Calculated properties

Crystal	Space group	Theory	Remark	Result	expt.
Zr6Rh2Pd	I4/mcm	r2SCAN	-	net moment 0.00 μB/atom	-
Be4CdS5	I-4, tetragonal	PBE	-	density 3.14 g/cm³; energy above competing phases 49 meV/atom; cohesive energy 4.04 eV/atom	-
sodium ditungstate (Na2W2O7)	Fd-3m, cubic	r2SCAN	-	energy of formation -2.02 eV/atom	Na2W2O7 (Cmce): formation enthalpy -574.8 kcal/mol (298 K)
BaPrFe2O6	I4/mmm	r2SCAN	-	volume 12.0 Å³/atom	-
AcBO3	Pnma, orthorhombic	r2SCAN	-	volume 13.5 Å³/atom	-
alpha-cesium perrhenate	I4_1/amd, tetragonal	HSE06	-	calculated band gap 5.70 eV	-
IrAsTe	P2_13, cubic	r2SCAN+rVV10	-	density 11.09 g/cm³; energy above competing phases -65 meV/atom; cohesive energy 4.90 eV/atom	IrAsTe (pyrite-type derivative): density 11.19 g/cm³ (298 K, X-ray density)
scheelite-type yttrium orthovanadate	I4_1/a, tetragonal	r2SCAN	-	net moment 0.00 μB/atom	-
WHgBa2O6	R-3, rhombohedral	DD-r2SCANH with spin-orbit coupling	-	calculated band gap 4.16 eV	-
Ruddlesden–Popper V2Sr3O7	-	r2SCAN+U	the magnetic order is undecided	largest atomic moment 0.75 μB; magnetisation 0.00 T	-
FeYO4	I4_1/amd, tetragonal	PBE	-	density 4.29 g/cm³; energy above competing phases 3 meV/atom; cohesive energy 5.72 eV/atom	-
FeCuLiS2	P2_1/m, monoclinic	r2SCAN	-	volume 15.6 Å³/atom	-